Compound, Theory, Remark, "log10 of the reverse rate coefficient in s⁻¹ per surface site at 300 °C, for unit coverages of the reacting species"
reaction Ru(EtCp)2* → Ru(cyclo[C(CH2CH2)CHCHCHCH])(EtCp)* + H* on Ru(10-11), harmonic transition-state theory on rev-vdW-DF2, "this method missed its lab check on barriers; an adsorbate's ring lies on the surface, and has nearly left its metal", -16.1